DFT results

Task: estimate the PET-MAD-S 1.6 (machine-learned potential) result for tetragonal Ga1 K1 Mg2 S4 (No. 121).
Answer: elastic constant C44 22.09 GPa, Poisson's ratio (Hill average) 0.326, longitudinal speed of sound in a polycrystal 5.030 km/s, transverse speed of sound in a polycrystal 2.558 km/s and elastic Debye temperature 298.4 K

Task: estimate the MACE-MPA-0 (machine-learned potential) result for tetragonal Pd6 Ta1 Zn1 (No. 123).
Answer: elastic constant C44 95.13 GPa, Poisson's ratio (Hill average) 0.312, longitudinal speed of sound in a polycrystal 4.817 km/s, transverse speed of sound in a polycrystal 2.518 km/s and elastic Debye temperature 337.4 K

Task: estimate the MACE-MPA-0 (machine-learned potential) result for tetragonal Cd1 Mg2 S4 Zn1 (No. 115).
Answer: elastic constant C44 28.49 GPa, Poisson's ratio (Hill average) 0.341, longitudinal speed of sound in a polycrystal 5.197 km/s, transverse speed of sound in a polycrystal 2.556 km/s and elastic Debye temperature 299.9 K

Task: estimate the PBEsol result for trigonal Cd2 S2 Se1 Sn1 (No. 156).
Answer: elastic constant C44 34.07 GPa, Poisson's ratio (Hill average) 0.324, longitudinal speed of sound in a polycrystal 4.228 km/s, transverse speed of sound in a polycrystal 2.157 km/s and elastic Debye temperature 257.7 K

Task: estimate the MACE-MPA-0 (machine-learned potential) result for hexagonal Al1 Ni2 Zr1 (No. 194).
Answer: elastic constant C44 65.18 GPa, Poisson's ratio (Hill average) 0.298, longitudinal speed of sound in a polycrystal 6.058 km/s, transverse speed of sound in a polycrystal 3.248 km/s and elastic Debye temperature 440.8 K
When Al1 Ni2 Zr1 (Heusler, Fm-3m) is measured, the Debye temperature is 276 K.

Task: estimate the PET-OMAD-S (machine-learned potential) result for tetragonal B1 In2 P3 (No. 119).
Answer: elastic constant C44 40.57 GPa, Poisson's ratio (Hill average) 0.310, Vickers hardness (empirical estimate) 5.616 GPa, longitudinal speed of sound in a polycrystal 5.408 km/s, transverse speed of sound in a polycrystal 2.840 km/s and elastic Debye temperature 348.3 K

Task: estimate the SevenNet-0+D3(BJ) (machine-learned potential) result for SrCuO6I (P312).
Answer: elastic constant C44 38.51 GPa, Poisson's ratio (Hill average) 0.328, longitudinal speed of sound in a polycrystal 5.092 km/s, transverse speed of sound in a polycrystal 2.575 km/s and elastic Debye temperature 358.1 K

Task: estimate the MACE-MPA-0 (machine-learned potential) result for CaMnRhP2 (I-4m2).
Answer: elastic constant C44 58.25 GPa, Poisson's ratio (Hill average) 0.215, longitudinal speed of sound in a polycrystal 5.517 km/s, transverse speed of sound in a polycrystal 3.325 km/s and elastic Debye temperature 437.8 K

Task: estimate the PET-OMat-S (machine-learned potential) result for rhombohedral As2 Br1 I1 Sr4 (No. 166).
Answer: elastic constant C44 13.30 GPa, Poisson's ratio (Hill average) 0.247, longitudinal speed of sound in a polycrystal 3.327 km/s, transverse speed of sound in a polycrystal 1.929 km/s and elastic Debye temperature 194.2 K

Task: estimate the PBEsol result for rhombohedral Mg1 Pb3 S5 Sn1 (No. 160).
Answer: elastic constant C44 47.29 GPa, Poisson's ratio (Hill average) 0.284, longitudinal speed of sound in a polycrystal 4.024 km/s, transverse speed of sound in a polycrystal 2.211 km/s and elastic Debye temperature 255.6 K

Task: estimate the MACE-MPA-0 (machine-learned potential) result for rhombohedral B2 Ba1 Ge1 O6 (No. 148).
Answer: elastic constant C44 34.23 GPa, Poisson's ratio (Hill average) 0.296, longitudinal speed of sound in a polycrystal 6.175 km/s, transverse speed of sound in a polycrystal 3.322 km/s and elastic Debye temperature 481.0 K

Task: estimate the MACE-MPA-0 (machine-learned potential) result for SrMgS2O8 (P-3m1).
Answer: elastic constant C44 30.88 GPa, Poisson's ratio (Hill average) 0.291, longitudinal speed of sound in a polycrystal 5.289 km/s, transverse speed of sound in a polycrystal 2.873 km/s and elastic Debye temperature 398.0 K